Mn3SeS3 (I-43m) by r²SCAN -> local magnetic moment on Mn 4.04 μ_B, local magnetic moment on Se -0.14 μ_B
U<sub>3</sub>Cu<sub>3</sub>Sn<sub>4</sub> (#220) by r²SCAN -> N(E<sub>F</sub>) including spin-orbit coupling 0.74 per eV per atom